perovskite CaTiO3, (110) film at -2% biaxial strain, space group Pnma, pseudocubic axes a ≤ b
functional: DFT-LDA
remark: the same calculation in r2SCAN+rVV10 missed its lab check; r2SCAN+rVV10 missed a lab check of how strain shifts anatase's soft mode
soft-mode frequency along a: 102 cm-1
soft-mode frequency along b: 102 cm-1
soft-mode frequency along c: 191 cm-1
soft-mode share of the ionic permittivity along a: 0.46
soft-mode share of the ionic permittivity along b: 0.46
soft-mode share of the ionic permittivity along c: 0.33

pristine Ru(0001), reaction AlH3(NMe3) → AlH2(NMe3)* + H* (AlH3(NMe3) = trihydrido(trimethylamine)aluminium) at a full inhibitor layer of aniline (bound by aniline → C6H6N* + ½ H2; 1.9 per nm²), less one molecule per cell,, in-plane cell area 1.57 nm², pressure of the gas 10 Pa
functional: transition-state theory on optB88-vdW//r2SCAN+rVV10
remark: not checked against measurements; assumes that the H is carried off; with estimated vibrations
log10 of the net rate per site in s⁻¹, ignoring competing reactions (150 °C): 4.4
log10 of the net rate per site in s⁻¹, ignoring competing reactions (250 °C): 4.4
log10 of the net rate per site in s⁻¹, ignoring competing reactions (350 °C): 4.3

amorphous InGaZnO₄, Zn atom (neighbours O at 1.86, 1.90 and 2.05 Å; nearest metal In at 2.95 Å; 1.92 Å from the defect) at an O vacancy (charge +1; the missing O was bonded to 1 In and 3 Zn; nearest metals Zn at 1.9 Å, Zn at 2.1 Å, In at 2.1 Å, Zn at 2.5 Å and Ga at 3.3 Å)
functional: HSE06 on r2SCAN geometries
remark: a learned potential made the glass; it may ionize in a larger cell; this form is never the stable one in HSE06
net s spin on the atom (in its PAW sphere): 0.037 electrons
net p spin on the atom (in its PAW sphere): 0.033 electrons
net d spin on the atom (in its PAW sphere): 0.006 electrons

quartz (SiO₂) (space group P3₂21), gallium–nitrogen defect pair (Ga_{Si}–N_{O}), charge +1, spin 1/2, about C1 symmetry, nucleus: Si with 3 O at 1.59 to 1.63 Å and 1 N at 1.82 Å, 1.82 Å from the atom with the most spin
functional: PBEsol on HSE06 geometries
net spin on the atom (in its Voronoi cell): 0.010 electrons

the B20 CoSi(001) / about 10 Å of melt-quenched TiN / B20 CoSi(001) junction, mean of 3 small samples, listed from the bottom up, close-packed rows parallel
functional: DFT (r2SCAN)
remark: this method missed its lab check; a learned potential made the glass; the film is partly ordered
rigid work of separation (at the weakest rigid cut): 3.23 J/m²
relaxed work of separation (at the weakest rigid cut): 2.27 J/m²

4H-SiC(0001) with single-bilayer steps and hydrogen passivation everywhere but the reaction site, reaction NH3(g) → NH2* + H* (dissociative adsorption) at two neighbouring atoms of a step's edge (bare C and bare C), lateral cell area of 2.62 nm²
functional: transition-state theory on rev-vdW-DF2//r2SCAN+rVV10
remark: r2SCAN+rVV10 missed its lab check on barriers; a spin crossing wasn't calculated
log10 of the rate of crossing the barrier in s⁻¹ (from the gas at 1 Torr, per free site, 1600 °C): 4.6

amorphous oxide with a metal composition of In:Ga:Zn = 1:3:2, O atom (neighbours Ga at 1.85 Å (which has 4 O), Ga at 1.85 Å (4 O), Zn at 1.89 Å (3 O); 2.84 Å from the defect) at an O vacancy (charge 0; the missing O was bonded to 2 Ga and 1 Zn; nearest metals Ga at 1.5 Å, Ga at 1.8 Å, Zn at 2.7 Å, Ga at 3.4 Å and Zn at 3.5 Å)
functional: DFT (r2SCAN)
remark: not checked against measurements; a learned potential made the glass; with the core hole its sign may differ
initial-state O 1s binding-energy shift (relative to its element's mean in the defect-free film): 0.55 eV
initial-state O 1s binding-energy shift (relative to the same atom without the defect): 0.43 eV

amorphous Al2O3 with 7.2 OH per nm², tricarbonyl(cycloheptatriene)molybdenum adsorbed on a full inhibitor layer of acetylacetone (enol) (bound by Hacac + OH* → C5H7O2* + H2O; 3.6 per nm²), 1.11 nm² cell
functional: transition-state theory on rev-vdW-DF2//r2SCAN+rVV10
remark: not checked against measurements; one patch of a glass that a learned potential made; the slab has a lower form; with estimated vibrations
log10 of the rate constant of molecular desorption in s⁻¹ (150 °C): 12.1

Si(100)-(2×1) with H-Si-Si-H surface dimers (one H per dimer atom), reaction GeCl4 → GeCl3* + Cl* (opening one of the surface's Si-Si bonds), in-plane cell area 1.18 nm², pressure of the gas 10 Pa
functional: transition-state theory on optB88-vdW//r2SCAN+rVV10
remark: r2SCAN+rVV10 missed its lab check on sticking probabilities; from a constrained structure, not a true saddle; with estimated vibrations
log10 of the rate constant of the reaction from the adsorbed state in s⁻¹ (250 °C): -1.6

t-HfO₂, carbon interstitial
functional: DFT (r2SCAN)
distance from the C atom to its nearest neighbour, O (charge +4): 1.37 Å
distance from the C atom to its nearest neighbour, O (charge +2): 1.29 Å
distance from the C atom to its nearest neighbour, O (charge 0): 1.43 Å

bare C54-TiSi2(001), bis(cyclopentadienyl)ruthenium adsorbed, 1.57 nm² cell
functional: transition-state theory on optB88-vdW//r2SCAN+rVV10
remark: not checked against measurements; includes a rearrangement of the surface; the adsorbed molecule has a nearly broken bond; the slab has a lower form
Arrhenius activation energy of molecular desorption (250 °C): 2.17 eV
log10 of the rate constant of molecular desorption in s⁻¹ (150 °C): -9.0
log10 of the rate constant of molecular desorption in s⁻¹ (250 °C): -4.1
log10 of the rate constant of molecular desorption in s⁻¹ (350 °C): -0.7
log10 of the rate constant of molecular desorption in s⁻¹ (450 °C): 1.6

Ca-Au compound Ca₅Au₃ (space group I4/mcm), cell and coordinates from the r²SCAN meta-GGA
functional: LAK
ballistic conductance per area (across the (001) plane): 0.306 ×10¹⁵ S/m²
ballistic conductance per area (across the (100) plane): 0.321 ×10¹⁵ S/m²
ballistic conductance per area (across the (110) plane): 0.327 ×10¹⁵ S/m²
ballistic conductance per area (across the (101) plane): 0.323 ×10¹⁵ S/m²
ballistic conductance per area (across the (111) plane): 0.329 ×10¹⁵ S/m²

O vacancy in a stack of monoclinic HfO₂(001) sandwiched between TaN(001) electrodes, interface #1, 2.0 Å from the electrode's outermost atomic layer, first shell of 2 Hf and 1 Ta, 7.5×10¹³/cm²
functional: DFT (PBEsol)
remark: one site in one model; the defect moves or rebonds away from this site; not checked against measurements
formation energy at the electrode's Fermi level (against O2 molecules): 4.90 eV
scavenging energy to move this site's O into the electrode (negative if favourable) (between the electrode's inner atoms): 2.80 eV
scavenging energy to move this site's O into the electrode (negative if favourable) (in a vacancy of N that the electrode already has): 2.17 eV
energy to move this site's O to the nearer interface (negative if favourable): -1.19 eV

H₂O(ads) on Mo(110) precovered with cyclopentadienyl (Cp) groups at 2.3 per nm², lateral cell area: 1.75 nm²
functional: rev-vdW-DF2
remark: this method missed its lab check on clean surfaces; the clean surface's cell may differ in width
change in adsorption energy from the clean surface (positive if weaker): 0.09 eV

AlCl₃I(ads) on Al₃Ti(110) with Al termination
functional: r2SCAN+rVV10//rev-vdW-DF2
remark: the same calculation in rev-vdW-DF2 missed its lab check; some starts fell apart, so it may be short-lived
formation energy (against Al(s), HCl(g), HI(g) and H2(g)): -5.99 eV

amorphous In-Zn mixed oxide with a molar In-to-Zn ratio of 1:1, O atom (bonded to 2 In and 1 Zn; 3.25 Å from the defect) at an O vacancy (charge 0; the missing O was bonded to 2 In and 1 Zn; nearest metals In at 1.7 Å, Zn at 2.0 Å, In at 2.2 Å, In at 3.1 Å and Zn at 3.8 Å)
functional: DFT (r2SCAN)
remark: not checked against measurements; a learned potential made the glass; with the core hole its sign may differ
initial-state O 1s binding-energy shift (relative to its element's mean in the defect-free film): -0.06 eV
initial-state O 1s binding-energy shift (relative to the same atom without the defect): -0.20 eV